Relaxed structures from a DFT study of interstitial Na at the 90° Shockley partial in Si (Fd-3m)

They can include metastable forms and reference structures, such as a clean host or a free molecule. Learned potentials proposed many of the starting structures, and made any amorphous part.

The defect in the dipole's cell (NaSi576, charge -1), relaxed in r2SCAN:
577
Lattice="18.8433 -18.9121 -0.0004 21.0148 18.9121 -0.0003 0 0 15.3992" pbc="T T T"
Si 16.473 -12.983 0.032
Si 23.088 -12.998 0.043
Si 18.684 -12.201 0.032
Si 25.261 -12.163 0.039
Si 11.934 -9.835 0.021
Si 7.475 -6.647 0.043
Si 9.702 -5.78 0.042
Si 30.767 3.413 0.025
Si 30.741 5.822 0.023
Si 32.967 6.683 0.031
Si 26.27 9.054 0.001
Si 28.5 9.871 0.022
Si 15.158 12.178 0.018
Si 21.753 12.207 0.03
Si 17.338 12.995 0.023
Si 23.968 12.997 0.039
Si 21.016 -16.156 0.09
Si 16.59 -15.34 0.063
Si 9.693 -3.367 0.065
Si 31.785 -2.905 0.068
Si 5.064 -2.749 0.099
Si 37.998 -0.394 0.13
Si 35.771 0.418 0.149
Si 35.403 2.771 0.057
Si 8.661 2.897 0.128
Si 4.349 3.563 0.096
Si 17.238 15.345 0.064
Si 23.867 15.357 0.078
Si 19.418 16.154 0.073
Si 2.481 0.398 0.174
Si 4.739 -0.393 0.251
Si 31.426 -0.614 0.416
Si 9.096 0.618 0.533
Si 29.216 -0.58 1.377
Si 11.365 0.626 1.432
Si 15.745 -0.401 1.697
Si 19.861 -3.556 1.84
Si 26.405 -3.583 1.82
Si 13.141 -3.472 1.825
Si 22.095 -2.763 1.838
Si 28.619 -2.836 1.778
Si 15.434 -2.742 1.826
Si 18.003 0.39 1.768
Si 18.309 2.737 1.826
Si 25.017 2.716 1.828
Si 11.791 2.908 1.787
Si 20.546 3.544 1.847
Si 27.391 3.493 1.823
Si 14.007 3.597 1.807
Si 14.063 5.938 1.844
Si 21.939 -9.853 1.921
Si 15.298 -9.827 1.921
Si 28.519 -9.8 1.867
Si 17.524 -9.056 1.915
Si 10.825 -9.004 1.948
Si 24.137 -9.044 1.912
Si 30.715 -6.759 1.857
Si 17.54 -6.696 1.878
Si 24.143 -6.7 1.878
Si 19.767 -5.914 1.874
Si 26.356 -5.927 1.852
Si 13.08 -5.848 1.877
Si 22.482 -0.427 1.851
Si 24.812 0.289 1.88
Si 32.056 2.715 1.947
Si 20.652 5.903 1.875
Si 27.388 5.877 1.892
Si 16.271 6.705 1.868
Si 22.885 6.693 1.888
Si 29.635 6.668 1.941
Si 9.694 6.795 1.863
Si 16.282 9.051 1.901
Si 22.912 9.058 1.918
Si 29.623 9.062 1.946
Si 11.896 9.83 1.864
Si 25.14 9.85 1.925
Si 18.482 9.852 1.912
Si 18.436 12.206 1.948
Si 17.706 -16.144 2.005
Si 19.903 -15.354 2.008
Si 13.126 -12.981 1.957
Si 19.79 -12.999 1.965
Si 15.345 -12.192 1.951
Si 21.988 -12.206 1.962
Si 10.827 -6.607 1.954
Si 32.902 -5.965 1.95
Si 6.319 -5.881 1.975
Si 32.832 -3.63 2.01
Si 6.244 -3.51 2.013
Si 34.982 -2.765 1.993
Si 8.465 -2.646 2.026
Si 5.448 2.766 2.033
Si 34.254 3.565 1.97
Si 7.578 3.658 2.04
Si 7.515 5.989 1.97
Si 25.11 12.22 1.959
Si 20.636 13 1.959
Si 20.529 15.356 1.998
Si 22.728 16.149 2.011
Si 1.412 -0.403 2.096
Si 34.763 -0.4 2.087
Si 39.019 0.406 2.081
Si 5.809 0.419 2.202
Si 32.561 0.386 2.175
Si 8.089 -0.309 2.391
Si 12.383 -0.305 3.425
Si 29.275 0.42 3.538
Si 14.675 0.405 3.599
Si 29.589 -3.685 3.728
Si 12.022 -2.645 3.743
Si 19.065 -0.415 3.698
Si 21.309 0.398 3.715
Si 15.017 2.748 3.723
Si 28.779 2.815 3.739
Si 10.788 3.756 3.737
Si 18.614 -9.865 3.848
Si 25.22 -9.83 3.843
Si 20.824 -9.09 3.843
Si 27.419 -9.053 3.794
Si 14.188 -9.021 3.845
Si 14.196 -6.651 3.808
Si 20.819 -6.744 3.809
Si 27.406 -6.731 3.785
Si 23.023 -5.977 3.805
Si 29.616 -6.006 3.772
Si 16.442 -5.9 3.8
Si 23.042 -3.647 3.779
Si 16.532 -3.543 3.758
Si 25.267 -3.03 3.786
Si 18.783 -2.76 3.763
Na 26.496 1.596 3.791
Si 21.635 2.742 3.765
Si 17.242 3.535 3.752
Si 23.897 3.538 3.771
Si 17.34 5.893 3.787
Si 24.001 5.903 3.806
Si 10.79 6.061 3.776
Si 13.007 6.746 3.772
Si 19.556 6.694 3.801
Si 26.246 6.686 3.805
Si 12.998 9.07 3.787
Si 19.579 9.054 3.833
Si 26.271 9.065 3.844
Si 15.196 9.844 3.829
Si 21.795 9.846 3.845
Si 21.015 -16.157 3.942
Si 16.567 -15.352 3.924
Si 16.456 -12.995 3.888
Si 23.087 -12.998 3.894
Si 18.668 -12.219 3.886
Si 25.261 -12.163 3.889
Si 11.959 -9.794 3.875
Si 7.478 -6.646 3.895
Si 9.705 -5.78 3.893
Si 9.695 -3.366 3.915
Si 31.705 -2.784 3.898
Si 35.373 2.765 3.93
Si 4.349 3.563 3.947
Si 30.981 3.569 3.885
Si 30.811 5.93 3.877
Si 33.022 6.743 3.885
Si 28.504 9.871 3.875
Si 15.154 12.181 3.869
Si 21.755 12.207 3.879
Si 17.332 13.004 3.876
Si 23.97 12.997 3.889
Si 17.23 15.357 3.919
Si 23.869 15.357 3.93
Si 19.41 16.16 3.93
Si 5.065 -2.748 3.95
Si 25.592 -0.778 4.005
Si 37.949 -0.393 4.019
Si 2.484 0.398 4.029
Si 8.661 2.897 3.978
Si 4.741 -0.393 4.103
Si 31.431 -0.419 4.05
Si 35.693 0.407 4.061
Si 9.1 0.618 4.383
Si 27.863 -0.663 5.068
Si 11.369 0.626 5.281
Si 28.457 -2.893 5.587
Si 15.745 -0.401 5.55
Si 18 0.388 5.621
Si 11.793 2.908 5.636
Si 28.518 -9.8 5.718
Si 24.096 -6.755 5.74
Si 30.713 -6.768 5.694
Si 17.528 -6.706 5.735
Si 26.31 -6.05 5.736
Si 19.752 -5.925 5.733
Si 13.079 -5.849 5.73
Si 26.318 -3.748 5.727
Si 19.835 -3.57 5.704
Si 13.141 -3.473 5.677
Si 22.054 -2.771 5.708
Si 15.434 -2.743 5.678
Si 22.253 -0.416 5.681
Si 24.457 0.377 5.714
Si 18.307 2.734 5.674
Si 24.966 2.752 5.737
Si 20.543 3.543 5.689
Si 27.368 3.522 5.678
Si 14.009 3.595 5.656
Si 14.065 5.936 5.692
Si 20.652 5.902 5.721
Si 27.376 5.895 5.718
Si 16.273 6.703 5.716
Si 22.883 6.695 5.731
Si 9.694 6.795 5.713
Si 16.283 9.05 5.748
Si 11.897 9.823 5.708
Si 13.107 -12.996 5.823
Si 19.781 -13.01 5.818
Si 15.33 -12.205 5.812
Si 21.978 -12.223 5.815
Si 21.919 -9.877 5.776
Si 15.288 -9.838 5.778
Si 17.514 -9.066 5.771
Si 24.113 -9.085 5.769
Si 10.823 -9.005 5.804
Si 10.826 -6.608 5.808
Si 6.321 -5.882 5.825
Si 32.881 -5.934 5.776
Si 32.8 -3.585 5.815
Si 34.955 -2.752 5.843
Si 7.515 5.989 5.821
Si 29.63 6.664 5.799
Si 22.912 9.059 5.764
Si 29.623 9.059 5.803
Si 25.14 9.85 5.773
Si 18.482 9.852 5.76
Si 18.435 12.208 5.795
Si 25.111 12.22 5.808
Si 20.636 12.999 5.808
Si 20.527 15.355 5.848
Si 17.7 -16.15 5.859
Si 19.896 -15.362 5.86
Si 6.246 -3.511 5.862
Si 8.467 -2.646 5.876
Si 1.412 -0.405 5.947
Si 39.018 0.404 5.937
Si 32.006 2.709 5.876
Si 5.449 2.766 5.883
Si 34.222 3.546 5.858
Si 7.579 3.657 5.891
Si 22.726 16.147 5.861
Si 34.546 -0.41 5.973
Si 32.231 0.344 6.102
Si 5.812 0.419 6.052
Si 8.093 -0.309 6.242
Si 12.384 -0.306 7.277
Si 27.726 0.328 7.262
Si 29.566 -3.689 7.534
Si 14.676 0.404 7.453
Si 29.601 -6.011 7.59
Si 16.517 -3.553 7.616
Si 23.119 -3.568 7.634
Si 18.763 -2.766 7.626
Si 25.327 -2.781 7.611
Si 12.021 -2.645 7.595
Si 19.023 -0.416 7.578
Si 25.517 -0.418 7.613
Si 21.245 0.404 7.614
Si 28.371 2.634 7.601
Si 15.018 2.747 7.574
Si 21.61 2.744 7.619
Si 17.243 3.534 7.602
Si 10.792 3.756 7.587
Si 17.341 5.891 7.635
Si 10.792 6.061 7.625
Si 13.01 6.746 7.621
Si 19.557 6.694 7.65
Si 12.999 9.069 7.633
Si 16.458 -12.995 7.742
Si 23.085 -13.004 7.746
Si 18.671 -12.214 7.738
Si 25.259 -12.172 7.742
Si 18.622 -9.857 7.701
Si 11.925 -9.846 7.728
Si 25.217 -9.842 7.698
Si 14.159 -9.052 7.698
Si 20.833 -9.07 7.696
Si 27.421 -9.082 7.659
Si 27.407 -6.77 7.655
Si 14.18 -6.674 7.661
Si 20.84 -6.716 7.664
Si 7.478 -6.647 7.746
Si 16.425 -5.913 7.655
Si 23.048 -5.92 7.659
Si 9.704 -5.78 7.745
Si 30.715 3.38 7.748
Si 23.865 3.557 7.656
Si 30.717 5.8 7.738
Si 23.993 5.916 7.655
Si 26.244 6.683 7.656
Si 32.948 6.667 7.74
Si 19.58 9.053 7.68
Si 26.268 9.062 7.693
Si 21.795 9.845 7.693
Si 15.193 9.854 7.668
Si 28.501 9.87 7.727
Si 15.144 12.196 7.697
Si 21.755 12.206 7.727
Si 17.328 13.005 7.72
Si 23.97 12.996 7.738
Si 21.015 -16.16 7.792
Si 16.568 -15.353 7.779
Si 9.696 -3.367 7.766
Si 31.713 -2.855 7.764
Si 5.066 -2.749 7.799
Si 37.913 -0.4 7.847
Si 35.373 2.76 7.789
Si 8.664 2.896 7.827
Si 4.348 3.558 7.798
Si 17.219 15.358 7.762
Si 23.869 15.355 7.778
Si 19.401 16.157 7.774
Si 2.486 0.396 7.878
Si 35.638 0.395 7.882
Si 4.744 -0.394 7.952
Si 31.229 -0.576 8.115
Si 9.105 0.618 8.233
Si 28.951 -0.611 9.012
Si 11.374 0.626 9.133
Si 15.73 -0.404 9.414
Si 30.708 -6.759 9.529
Si 26.378 -3.6 9.526
Si 13.135 -3.479 9.53
Si 28.586 -2.888 9.465
Si 15.426 -2.747 9.534
Si 22.317 -0.404 9.531
Si 17.977 0.391 9.496
Si 24.537 0.411 9.543
Si 18.302 2.736 9.529
Si 11.796 2.908 9.487
Si 20.536 3.547 9.549
Si 27.262 3.493 9.528
Si 14.012 3.596 9.508
Si 14.066 5.937 9.543
Si 21.935 -9.857 9.624
Si 15.283 -9.846 9.626
Si 28.523 -9.815 9.577
Si 17.51 -9.066 9.62
Si 24.131 -9.051 9.616
Si 17.53 -6.706 9.585
Si 24.133 -6.709 9.583
Si 32.893 -5.967 9.633
Si 13.072 -5.857 9.581
Si 19.755 -5.917 9.583
Si 26.338 -5.939 9.559
Si 19.849 -3.562 9.553
Si 22.071 -2.753 9.556
Si 24.969 2.74 9.562
Si 20.65 5.904 9.574
Si 27.346 5.87 9.579
Si 29.597 6.639 9.65
Si 16.274 6.705 9.562
Si 22.881 6.7 9.587
Si 9.698 6.784 9.568
Si 16.282 9.053 9.589
Si 22.91 9.062 9.616
Si 11.895 9.828 9.551
Si 18.483 9.85 9.608
Si 25.139 9.849 9.623
Si 18.434 12.206 9.64
Si 17.705 -16.149 9.707
Si 19.901 -15.357 9.709
Si 13.09 -13.016 9.667
Si 19.789 -13.003 9.667
Si 15.316 -12.214 9.658
Si 21.985 -12.209 9.664
Si 10.811 -9.02 9.653
Si 10.821 -6.619 9.657
Si 6.32 -5.882 9.675
Si 32.815 -3.634 9.676
Si 6.246 -3.511 9.712
Si 34.956 -2.76 9.693
Si 8.467 -2.646 9.726
Si 31.956 2.665 9.695
Si 5.452 2.763 9.732
Si 34.18 3.525 9.692
Si 7.581 3.655 9.74
Si 7.517 5.985 9.672
Si 29.611 9.04 9.651
Si 25.111 12.218 9.657
Si 20.635 12.996 9.655
Si 20.525 15.353 9.692
Si 22.725 16.145 9.707
Si 1.402 -0.407 9.786
Si 34.58 -0.413 9.838
Si 39.002 0.4 9.765
Si 5.818 0.418 9.899
Si 32.285 0.316 9.984
Si 8.096 -0.31 10.089
Si 12.382 -0.306 11.134
Si 28.002 0.322 11.078
Si 14.673 0.405 11.316
Si 29.619 -3.732 11.409
Si 25.38 -2.748 11.447
Si 12.018 -2.646 11.445
Si 19.055 -0.413 11.429
Si 25.719 -0.405 11.364
Si 15.018 2.749 11.428
Si 28.398 2.655 11.427
Si 10.791 3.751 11.439
Si 18.629 -9.85 11.548
Si 25.221 -9.832 11.543
Si 14.16 -9.051 11.546
Si 20.842 -9.058 11.543
Si 27.418 -9.055 11.497
Si 14.182 -6.674 11.51
Si 20.858 -6.702 11.508
Si 27.407 -6.734 11.481
Si 29.621 -6.039 11.456
Si 16.429 -5.911 11.504
Si 23.07 -5.897 11.502
Si 16.525 -3.551 11.465
Si 23.161 -3.542 11.471
Si 18.775 -2.761 11.474
Si 21.291 0.406 11.46
Si 21.62 2.749 11.473
Si 17.243 3.537 11.458
Si 23.873 3.554 11.482
Si 17.341 5.896 11.488
Si 23.987 5.911 11.511
Si 10.793 6.055 11.48
Si 19.56 6.692 11.505
Si 26.233 6.686 11.509
Si 13.007 6.75 11.469
Si 12.997 9.076 11.481
Si 19.579 9.051 11.532
Si 26.264 9.062 11.546
Si 15.199 9.838 11.52
Si 21.796 9.841 11.547
Si 21.022 -16.157 11.637
Si 16.563 -15.352 11.619
Si 16.459 -12.993 11.586
Si 23.09 -12.998 11.593
Si 18.673 -12.208 11.584
Si 25.262 -12.165 11.589
Si 11.925 -9.847 11.574
Si 7.475 -6.65 11.594
Si 9.701 -5.783 11.593
Si 9.693 -3.369 11.616
Si 31.755 -2.885 11.63
Si 5.065 -2.75 11.647
Si 35.365 2.758 11.622
Si 30.728 3.388 11.587
Si 4.353 3.563 11.645
Si 30.722 5.803 11.58
Si 32.949 6.669 11.586
Si 28.497 9.867 11.574
Si 15.156 12.171 11.551
Si 21.754 12.203 11.577
Si 17.333 12.999 11.569
Si 23.97 12.992 11.588
Si 17.227 15.352 11.608
Si 23.869 15.352 11.626
Si 19.408 16.155 11.622
Si 37.94 -0.398 11.697
Si 2.49 0.398 11.712
Si 35.678 0.398 11.733
Si 8.662 2.896 11.678
Si 4.745 -0.395 11.794
Si 31.311 -0.604 11.999
Si 9.097 0.618 12.085
Si 29.048 -0.603 12.933
Si 11.363 0.625 12.984
Si 28.622 -2.882 13.316
Si 15.752 -0.402 13.268
Si 24.683 0.399 13.334
Si 11.793 2.906 13.339
Si 28.519 -9.801 13.418
Si 30.72 -6.77 13.398
Si 17.541 -6.7 13.43
Si 24.146 -6.698 13.427
Si 13.074 -5.853 13.428
Si 19.769 -5.909 13.428
Si 26.352 -5.928 13.403
Si 19.872 -3.553 13.396
Si 26.41 -3.589 13.367
Si 13.138 -3.476 13.378
Si 15.431 -2.744 13.381
Si 22.102 -2.742 13.392
Si 22.419 -0.399 13.354
Si 18.013 0.388 13.352
Si 18.308 2.736 13.384
Si 25.001 2.741 13.383
Si 20.547 3.539 13.405
Si 27.288 3.497 13.363
Si 14.007 3.6 13.357
Si 14.063 5.943 13.392
Si 20.653 5.899 13.432
Si 27.356 5.872 13.423
Si 16.272 6.706 13.416
Si 22.886 6.688 13.447
Si 9.694 6.795 13.413
Si 16.282 9.052 13.447
Si 11.898 9.822 13.409
Si 17.716 -16.143 13.545
Si 13.101 -13.009 13.511
Si 19.795 -12.997 13.512
Si 15.325 -12.208 13.504
Si 21.991 -12.202 13.511
Si 15.29 -9.84 13.473
Si 21.942 -9.849 13.47
Si 17.518 -9.06 13.467
Si 10.814 -9.016 13.499
Si 24.137 -9.042 13.463
Si 10.822 -6.615 13.505
Si 32.909 -5.988 13.485
Si 6.317 -5.882 13.523
Si 32.853 -3.662 13.532
Si 34.982 -2.764 13.546
Si 31.979 2.669 13.533
Si 34.198 3.533 13.535
Si 7.515 5.988 13.52
Si 29.606 6.645 13.493
Si 29.615 9.045 13.498
Si 22.911 9.054 13.473
Si 18.482 9.849 13.459
Si 25.139 9.844 13.479
Si 18.437 12.203 13.491
Si 25.109 12.216 13.511
Si 20.637 12.996 13.505
Si 20.529 15.351 13.541
Si 19.909 -15.351 13.552
Si 6.243 -3.511 13.561
Si 8.464 -2.646 13.575
Si 1.428 -0.404 13.628
Si 39.045 0.409 13.601
Si 5.449 2.765 13.582
Si 7.579 3.657 13.59
Si 22.728 16.146 13.555
Si 34.639 -0.411 13.687
Si 5.806 0.418 13.749
Si 32.364 0.326 13.832
Si 8.087 -0.31 13.94
Si 12.377 -0.306 14.978
Si 28.084 0.337 14.974
Si 25.795 -0.415 15.228
Si 14.667 0.407 15.153
Si 27.419 -9.053 15.345
Si 27.411 -6.733 15.329
Si 29.623 -6.026 15.315
Si 16.436 -5.905 15.348
Si 23.078 -5.895 15.348
Si 29.626 -3.714 15.274
Si 16.532 -3.546 15.309
Si 23.172 -3.54 15.314
Si 18.785 -2.759 15.313
Si 25.396 -2.75 15.288
Si 12.018 -2.646 15.293
Si 19.116 -0.415 15.278
Si 21.392 0.384 15.312
Si 21.639 2.736 15.33
Si 28.446 2.675 15.259
Si 15.015 2.75 15.274
Si 17.24 3.538 15.306
Si 23.899 3.526 15.312
Si 10.788 3.756 15.287
Si 17.339 5.896 15.339
Si 10.79 6.061 15.326
Si 13.007 6.75 15.323
Si 12.998 9.074 15.34
Si 18.636 -9.844 15.395
Si 25.222 -9.83 15.391
Si 20.848 -9.054 15.39
Si 14.168 -9.043 15.392
Si 14.188 -6.666 15.356
Si 20.865 -6.698 15.355
Si 24.006 5.895 15.371
Si 19.555 6.696 15.354
Si 26.254 6.67 15.365
Si 19.578 9.055 15.383
Si 15.198 9.842 15.379
Si 21.794 9.846 15.397
